At the LAK on r2SCAN geometries level, a Zn atom (neighbours O at 1.95, 1.97, 1.98 and 2.00 Å; nearest metal Zn at 2.72 Å; 4.87 Å from the defect) at an O vacancy holding one H (charge 0; as H on metal; the missing O was bonded to 2 Ga and 2 Zn; nearest metals Ga at 1.8 Å, Ga at 1.8 Å, Zn at 2.3 Å, Zn at 2.3 Å and Zn at 3.5 Å) in amorphous Ga-Zn oxide (Ga:Zn = 1:1) (remark: not checked against measurements; a learned potential made the glass; the isotropic part lacks core polarization; this form is never the stable one in HSE06) shows an isotropic ⁶⁷Zn hyperfine coupling constant of 15.6 MHz, a smallest-magnitude principal value of the ⁶⁷Zn hyperfine tensor of 14.8 MHz, an intermediate-magnitude principal value of the ⁶⁷Zn hyperfine tensor of 15.0 MHz and a ⁶⁷Zn hyperfine principal value (largest in magnitude) of 16.8 MHz. At the DFT (r2SCAN) level, a Zn atom (neighbours O at 1.87, 1.99 and 2.04 Å; nearest metal In at 2.66 Å; 3.06 Å from the defect) at an O vacancy holding one H (charge 0; as H on metal; the missing O was bonded to 3 Zn; nearest metals Zn at 1.6 Å, Zn at 1.7 Å, Zn at 2.8 Å, Zn at 3.1 Å and In at 3.2 Å) in a-InZnO (In:Zn = 1:2) (remark: not checked against measurements; a learned potential made the glass; the isotropic part lacks core polarization; this form is never the stable one in HSE06) shows an isotropic ⁶⁷Zn hyperfine coupling constant of 309 MHz, a smallest-magnitude principal value of the ⁶⁷Zn hyperfine tensor of 296 MHz, an intermediate-magnitude principal value of the ⁶⁷Zn hyperfine tensor of 299 MHz and a ⁶⁷Zn hyperfine principal value (largest in magnitude) of 333 MHz. At the DFT (r2SCAN) level, the metal with the most spin at an O vacancy holding one H (charge 0; with one electron trapped on metals) in amorphous In-Ga-Zn-O (In:Ga:Zn = 1:3:6) (remark: not checked against measurements; a learned potential made the glass; the isotropic part lacks core polarization; such forms are almost never the stable ones; most sites may ionize in a larger cell) shows an isotropic ⁶⁷Zn hyperfine coupling (mean over 5 sites where that is Zn) of 364 MHz, an isotropic ⁶⁷Zn hyperfine coupling (lowest of 5 sites where that is Zn) of 263 MHz, an isotropic ⁶⁷Zn hyperfine coupling (highest of 5 sites where that is Zn) of 451 MHz and a scatter (1σ) of the isotropic ⁶⁷Zn hyperfine coupling (over 5 sites where that is Zn) of 75 MHz. At the DFT (r2SCAN) level, a Zn atom (neighbours O at 1.97, 1.99 and 2.00 Å; H at 1.63 Å; nearest metal Zn at 2.71 Å; 1.63 Å from the defect) at an O vacancy holding two H (charge +1; as two H on metals; the missing O was bonded to 1 Ga and 3 Zn; nearest metals Zn at 1.8 Å, Zn at 1.9 Å, Zn at 2.6 Å, Ga at 3.1 Å and In at 3.4 Å) in glassy InGaZnO$_4$ (remark: a learned potential made the glass; the structure isn't a minimum in HSE06; the isotropic part lacks core polarization; this form is never the stable one in HSE06) shows an isotropic ⁶⁷Zn hyperfine coupling constant of 33.8 MHz, a smallest-magnitude principal value of the ⁶⁷Zn hyperfine tensor of 30.5 MHz, an intermediate-magnitude principal value of the ⁶⁷Zn hyperfine tensor of 31.4 MHz and a ⁶⁷Zn hyperfine principal value (largest in magnitude) of 39.4 MHz. According to HSE06 on r2SCAN geometries, a Zn atom (neighbours O at 1.94, 2.01, 2.03 and 2.14 Å; nearest metal In at 2.71 Å; 2.43 Å from the defect) at an O vacancy holding one H (charge 0; as H on metal; the missing O was bonded to 2 In, 1 Ga and 1 Zn; nearest metals Ga at 2.0 Å, In at 2.1 Å, In at 2.2 Å, Zn at 2.4 Å and In at 3.4 Å) in amorphous In-Ga-Zn-O (In:Ga:Zn = 5:1:3) (remark: not checked against measurements; a learned potential made the glass; the isotropic part lacks core polarization; this form is never the stable one in HSE06) has an isotropic ⁶⁷Zn hyperfine coupling constant of 57.5 MHz, a smallest-magnitude principal value of the ⁶⁷Zn hyperfine tensor of 48.9 MHz, an intermediate-magnitude principal value of the ⁶⁷Zn hyperfine tensor of 50.7 MHz and a ⁶⁷Zn hyperfine principal value (largest in magnitude) of 72.9 MHz. According to DFT (r2SCAN), a Zn atom (neighbours O at 1.90, 1.94, 1.99 and 2.03 Å; nearest metal Ga at 3.04 Å; 2.77 Å from the defect) at interstitial H (charge 0; as H on metal; nearest metals Zn at 1.7 Å, Zn at 2.8 Å, Ga at 3.2 Å, Ga at 3.3 Å and Ga at 3.4 Å) in a-GaZnO (Ga:Zn = 2:1) (remark: a learned potential made the glass; the isotropic part lacks core polarization; this form is never the stable one in HSE06) has an isotropic ⁶⁷Zn hyperfine coupling constant of -11.0 MHz, a smallest-magnitude principal value of the ⁶⁷Zn hyperfine tensor of -10.3 MHz, an intermediate-magnitude principal value of the ⁶⁷Zn hyperfine tensor of -10.8 MHz and a ⁶⁷Zn hyperfine principal value (largest in magnitude) of -11.9 MHz. At the HSE06 on r2SCAN geometries level, a Zn atom (neighbours O at 1.98, 2.03, 2.08, 2.15 and 2.49 Å; nearest metal Zn at 2.91 Å; 3.92 Å from the defect) at an O vacancy (charge +1; the missing O was bonded to 1 In, 1 Ga and 2 Zn; nearest metals Ga at 1.6 Å, In at 2.1 Å, Zn at 2.2 Å, Zn at 2.9 Å and Zn at 2.9 Å) in amorphous In-Ga-Zn-O (In:Ga:Zn = 5:1:6) (remark: not checked against measurements; a learned potential made the glass; it may ionize in a larger cell; the isotropic part lacks core polarization; this form is never the stable one in HSE06) shows an isotropic ⁶⁷Zn hyperfine coupling constant of 14.3 MHz, a smallest-magnitude principal value of the ⁶⁷Zn hyperfine tensor of 13.2 MHz, an intermediate-magnitude principal value of the ⁶⁷Zn hyperfine tensor of 13.7 MHz and a ⁶⁷Zn hyperfine principal value (largest in magnitude) of 15.9 MHz. At the LAK on r2SCAN geometries level, a Zn atom (neighbours O at 1.94, 1.95, 2.00 and 2.08 Å; nearest metal Ga at 2.84 Å; 4.69 Å from the defect) at an O vacancy (charge +1; the missing O was bonded to 1 Ga and 3 Zn; nearest metals Ga at 1.7 Å, Zn at 1.9 Å, Zn at 2.5 Å, Zn at 2.7 Å and Ga at 3.2 Å) in a-GaZnO (Ga:Zn = 1:5) (remark: not checked against measurements; a learned potential made the glass; the isotropic part lacks core polarization; this form is never the stable one in HSE06) shows an isotropic ⁶⁷Zn hyperfine coupling constant of 6.7 MHz, a smallest-magnitude principal value of the ⁶⁷Zn hyperfine tensor of 5.9 MHz, an intermediate-magnitude principal value of the ⁶⁷Zn hyperfine tensor of 6.2 MHz and a ⁶⁷Zn hyperfine principal value (largest in magnitude) of 7.9 MHz. At the HSE06 on r2SCAN geometries level, a Zn atom (neighbours O at 2.00, 2.00, 2.03 and 2.05 Å; H at 1.76 Å; nearest metal Zn at 2.99 Å; 1.76 Å from the defect) at interstitial H (charge 0; as H on metal; nearest metals Zn at 1.8 Å, Zn at 1.9 Å, Zn at 2.9 Å, Zn at 2.9 Å and Ga at 3.2 Å) in amorphous In-Ga-Zn-O (In:Ga:Zn = 1:1:4) (remark: a learned potential made the glass; the isotropic part lacks core polarization; this form is never the stable one in HSE06) shows an isotropic ⁶⁷Zn hyperfine coupling constant of -52.1 MHz, a smallest-magnitude principal value of the ⁶⁷Zn hyperfine tensor of -38.7 MHz, an intermediate-magnitude principal value of the ⁶⁷Zn hyperfine tensor of -52.8 MHz and a ⁶⁷Zn hyperfine principal value (largest in magnitude) of -64.9 MHz. At the DFT (r2SCAN) level, a Zn atom (neighbours O at 1.89, 2.01, 2.07 and 2.14 Å; nearest metal Zn at 2.79 Å; 2.21 Å from the defect) at an O vacancy (charge +1; the missing O was bonded to 2 Ga and 1 Zn; nearest metals Ga at 1.7 Å, Ga at 1.7 Å, Zn at 2.2 Å, Zn at 2.7 Å and Zn at 3.6 Å) in a-GaZnO (Ga:Zn = 1:2) (remark: not checked against measurements; a learned potential made the glass; the isotropic part lacks core polarization; this form is never the stable one in HSE06) shows an isotropic ⁶⁷Zn hyperfine coupling constant of -6.3 MHz, a smallest-magnitude principal value of the ⁶⁷Zn hyperfine tensor of -3.9 MHz, an intermediate-magnitude principal value of the ⁶⁷Zn hyperfine tensor of -6.6 MHz and a ⁶⁷Zn hyperfine principal value (largest in magnitude) of -8.5 MHz. According to DFT (r2SCAN), a Zn atom (neighbours O at 1.93, 1.95 and 1.97 Å; nearest metal Zn at 2.74 Å; 1.89 Å from the defect) at an O vacancy (charge +1; the missing O was bonded to 1 In and 2 Zn; nearest metals Zn at 1.7 Å, Zn at 1.9 Å, In at 2.1 Å, Zn at 3.4 Å and Zn at 3.5 Å) in a-InZnO (In:Zn = 1:1) (remark: not checked against measurements; a learned potential made the glass; the isotropic part lacks core polarization; this form is never the stable one in HSE06) has an isotropic ⁶⁷Zn hyperfine coupling constant of 109 MHz, a smallest-magnitude principal value of the ⁶⁷Zn hyperfine tensor of 102 MHz, an intermediate-magnitude principal value of the ⁶⁷Zn hyperfine tensor of 102 MHz and a ⁶⁷Zn hyperfine principal value (largest in magnitude) of 123 MHz. According to LAK on r2SCAN geometries, the metal with the most spin at interstitial H (charge 0; with a neutral H atom or a hole on O) in amorphous In-Ga-Zn oxide (In:Ga:Zn = 1:1:2) (remark: a learned potential made the glass; the isotropic part lacks core polarization; such forms are almost never the stable ones; some sites aren't minima in HSE06; most sites ionize in HSE06) has an isotropic ⁶⁷Zn hyperfine coupling (mean over 10 sites where that is Zn) of -38.0 MHz, an isotropic ⁶⁷Zn hyperfine coupling (lowest of 10 sites where that is Zn) of -62.0 MHz, an isotropic ⁶⁷Zn hyperfine coupling (highest of 10 sites where that is Zn) of -4.0 MHz, a scatter (1σ) of the isotropic ⁶⁷Zn hyperfine coupling (over 10 sites where that is Zn) of 19 MHz, an isotropic ⁶⁷Zn hyperfine coupling (mean over the 3 sites where it's bonded to 3 O and 1 H) of -32.0 MHz and an isotropic ⁶⁷Zn hyperfine coupling (mean over the 5 sites where it's bonded to 4 O and 1 H) of -48.0 MHz. At the HSE06 on r2SCAN geometries level, a Zn atom (neighbours O at 1.92, 1.92 and 1.97 Å; H at 1.80 and 1.92 Å; nearest metal Zn at 2.94 Å; 1.8 Å from the defect) at an O vacancy holding two H (charge +1; as two H on metals; the missing O was bonded to 1 In, 1 Ga and 2 Zn; nearest metals Ga at 1.7 Å, Zn at 1.9 Å, Zn at 2.3 Å, In at 2.8 Å and Zn at 3.5 Å) in amorphous In-Ga-Zn-O (In:Ga:Zn = 1:3:2) (remark: a learned potential made the glass; the isotropic part lacks core polarization; this form is never the stable one in HSE06) shows an isotropic ⁶⁷Zn hyperfine coupling constant of -11.9 MHz, a smallest-magnitude principal value of the ⁶⁷Zn hyperfine tensor of 3.2 MHz, an intermediate-magnitude principal value of the ⁶⁷Zn hyperfine tensor of -15.2 MHz and a ⁶⁷Zn hyperfine principal value (largest in magnitude) of -23.8 MHz. At the DFT (r2SCAN) level, a Zn atom (neighbours O at 1.92, 1.94 and 1.98 Å; H at 1.68 Å; nearest metal Zn at 2.80 Å; 1.68 Å from the defect) at an O vacancy holding two H (charge +1; as two H on metals; the missing O was bonded to 1 In and 3 Zn; nearest metals Zn at 1.9 Å, Zn at 2.1 Å, Zn at 2.2 Å, In at 2.4 Å and Zn at 3.0 Å) in amorphous In-Zn oxide (In:Zn = 1:3) (remark: a learned potential made the glass; the structure isn't a minimum in HSE06; the isotropic part lacks core polarization; this form is never the stable one in HSE06) shows an isotropic ⁶⁷Zn hyperfine coupling constant of -3.8 MHz, a smallest-magnitude principal value of the ⁶⁷Zn hyperfine tensor of -11.2 MHz, an intermediate-magnitude principal value of the ⁶⁷Zn hyperfine tensor of 12.3 MHz and a ⁶⁷Zn hyperfine principal value (largest in magnitude) of -12.6 MHz. At the LAK on r2SCAN geometries level, a Zn atom (neighbours O at 1.88, 1.98, 1.98 and 2.05 Å; H at 1.75 Å; nearest metal In at 2.91 Å; 1.75 Å from the defect) at interstitial H (charge 0; as H on metal; nearest metals Zn at 1.7 Å, In at 2.1 Å, In at 3.0 Å, In at 3.1 Å and In at 3.2 Å) in amorphous In-Zn oxide (In:Zn = 5:1) (remark: a learned potential made the glass; the structure isn't a minimum in HSE06; the isotropic part lacks core polarization; this form is never the stable one in HSE06) shows an isotropic ⁶⁷Zn hyperfine coupling constant of -71.1 MHz, a smallest-magnitude principal value of the ⁶⁷Zn hyperfine tensor of -55.8 MHz, an intermediate-magnitude principal value of the ⁶⁷Zn hyperfine tensor of -63.6 MHz and a ⁶⁷Zn hyperfine principal value (largest in magnitude) of -94.0 MHz. According to HSE06 on r2SCAN geometries, a Zn atom (neighbours O at 1.95, 1.98, 2.01 and 2.26 Å; nearest metal Zn at 2.83 Å; 2.08 Å from the defect) at an O vacancy (charge +1; the missing O was bonded to 2 In and 2 Zn; nearest metals In at 2.0 Å, Zn at 2.1 Å, In at 2.5 Å, Zn at 2.6 Å and Zn at 3.4 Å) in a-InZnO (In:Zn = 1:5) (remark: not checked against measurements; a learned potential made the glass; it may ionize in a larger cell; the isotropic part lacks core polarization; this form is never the stable one in HSE06) has an isotropic ⁶⁷Zn hyperfine coupling constant of 15.5 MHz, a smallest-magnitude principal value of the ⁶⁷Zn hyperfine tensor of 14.1 MHz, an intermediate-magnitude principal value of the ⁶⁷Zn hyperfine tensor of 14.9 MHz and a ⁶⁷Zn hyperfine principal value (largest in magnitude) of 17.6 MHz.